formula & symmetry & system & experiment & functional & remark & result \\
\hline
CaZrNb$_2$O$_8$ & I$\bar{4}$m2, No. 119 & +1.5% shear strain between [110] and [001] & - & r²SCAN & - & onset of strong absorption (10 per μm) 4.718 eV; reflectance at 589 nm 13.55 %; refractive index at 589 nm 2.165; extinction coefficient at 589 nm 0.000; refractive index at 193 nm 2.532; extinction coefficient at 193 nm 1.057 \\
In$_2$GaAlSe$_4$ & I$\bar{4}$, No. 82 & - & - & HSE & - & calculated band gap 1.96 eV \\
Hf$_4$AuGeC$_2$ & P$\bar{6}$m2, No. 187 & -3% biaxial strain in the (0001) plane & - & PET-OMat-S (machine-learned potential) & - & energy relative to the unstrained cell 25.12 meV/atom; mean in-plane stress, positive in tension -8.404 GPa \\
lanthanum orthoferrite & P4/mbm, No. 127 & - & LaFeO3 (orthorhombic perovskite, Pnma): ordered moment = 4.4 μB (for Fe, neutron diffraction) & HISS & - & largest spin moment on one atom 4.237 μB \\
InB$_3$P$_4$ & Cm, No. 8 & - & - & rSCAN & - & density of states within about 0.2 eV of the Fermi level 0.194 states/eV per atom \\
C$_{16}$H$_{11}$BrO & P1, No. 1 & - & - & DFT-LDA & - & hole mass (harmonic mean over directions) 2.828 m_e \\
Ba2Au3 & R-3m & - & - & HSE & - & calculated band gap 0.00 eV \\
Ca2ScMoO6 & C2/m & - & - & DFT-LDA & doubtful & magnetic moment 0.00 μB/atom \\
VCu & P4/mmm & - & - & GGA-PBEsol & - & elastic Debye temperature 359.6 K \\
K$_5$H$_4$Cl & R$\bar{3}$m, No. 166 & - & - & TPSS & - & volume 25.1 Å³/atom \\
ZrSeTe & P3m1 & +1.2% biaxial strain in the (0001) plane & - & r2SCAN+rVV10 & - & density of states within about 0.2 eV of the Fermi level 0.179 states/eV per atom; energy relative to the unstrained cell 2.043 meV/atom; mean in-plane stress, positive in tension 1.077 GPa \\
YCu$_2$AlGa & I4mm, No. 107 & - & - & r²SCAN & - & volume 17.1 Å³/atom \\
Cd$_3$Al$_2$P$_4$ & C2/c, No. 15 & - & - & PET-OMat-S (machine-learned potential) & - & formation energy -0.22 eV/atom \\
PdCo$_2$Pt$_5$Ni$_2$ & P2/m, No. 10 & - & - & r²SCAN & - & volume 13.7 Å³/atom \\
NiPt$_3$O$_8$ & P$\bar{3}$m1, No. 164 & +0.75% biaxial strain in the (0001) plane & - & r2SCAN+rVV10 & - & calculated smallest direct gap 0.938 eV \\
Mn5Ga & Cmmm & - & - & MS-B86bl & doubtful & magnetic moment 0.37 μB/atom \\
CoNiV2P4 & P-3m1 & - & - & r²SCAN & - & formation energy -0.67 eV/atom \\
Ga$_3$In$_4$As$_4$Sb$_3$ & R3m, No. 160 & at 8 GPa & - & HSE & - & calculated band gap 1.05 eV \\
HfV$_3$O$_6$ & R$\bar{3}$, No. 148 & - & - & PET-OMat-S (machine-learned potential) & - & shear modulus (Hill average) 56.59 GPa; Young's modulus (Hill average) 150.8 GPa; elastic constant C11 222.0 GPa; elastic constant C12 117.1 GPa; elastic constant C13 113.4 GPa; elastic constant C33 216.5 GPa \\
Ni$_4$SnSb & P4mm, No. 99 & - & - & GGA-PBEsol & - & bulk modulus 155 GPa \\
BaSrFeSbO$_6$ & F$\bar{4}$3m, No. 216 & - & - & mBEEF & - & magnetic moment 0.50 μB/atom \\
La$_3$Y$_2$LuO$_9$ & P3m1, No. 156 & -1.5% biaxial strain in the (10-10) plane & - & CHGNet 0.3.0 (machine-learned potential) & - & volume 15.0 Å³/atom \\
SrPdAl & P$\bar{6}$2m, No. 189 & on the lattice of SrPdIn & - & r²SCAN & - & density of states within about 0.2 eV of the Fermi level 0.564 states/eV per atom \\
CoCu & Pmma, No. 51 & at 20 GPa & - & GGA-PBEsol & - & Poisson's ratio (Hill average) 0.356; longitudinal speed of sound in a polycrystal 6.378 km/s; transverse speed of sound in a polycrystal 3.012 km/s; elastic Debye temperature 467.7 K \\